DFT results

NbKTe2 in P6_3/mmc / r²SCAN / formation energy from the elements: -0.8 eV/atom
PbAl3Ta2 in Fmmm / optB88-vdW / formation energy from the elements: 0.2 eV/atom
AgBSSe in I2_12_12_1 / GGA-PBEsol / formation energy from the elements: -0.2 eV/atom
HfYN2 in R-3m / HSE / formation energy from the elements: -1.9 eV/atom
AgNaPo in P4/nmm / HSE / formation energy from the elements: -0.6 eV/atom
Zr4CSb2P in P-3m1 / GGA-PBEsol / formation energy from the elements: -1.0 eV/atom
AuKTe2 in P4/mbm / PET-OMat-S (machine-learned potential) / formation energy from the elements: -0.5 eV/atom
Co2Fe7 in P-31m / LDA (remark: doubtful: it includes the strain energy of another functional's geometry) / formation energy from the elements: -0.1 eV/atom
Sn4Sc7Zr in I-42m / r²SCAN / formation energy from the elements: -0.7 eV/atom
CdKP in P-6m2 / GGA-PBEsol / formation energy from the elements: -0.3 eV/atom
SnBaS2 in Pm / PET-OMAD-S (machine-learned potential) / formation energy from the elements: -1.3 eV/atom
MnGe4 in Im-3m / PET-OMat-S (machine-learned potential) / formation energy from the elements: 0.2 eV/atom
Ir2ZnSi in P4/mmm / rev-vdW-DF2 / formation energy from the elements: -0.4 eV/atom
kusachiite (copper bismuthate) / r²SCAN (remark: not the ground state) / formation energy from the elements: -1.2 eV/atom
ZrPdCuSn in F-43m / MS2 (remark: doubtful: it includes the strain energy of another functional's geometry) / formation energy from the elements: -0.6 eV/atom
BiTi2Sc2Sb in I4mm / TM / formation energy from the elements: -0.6 eV/atom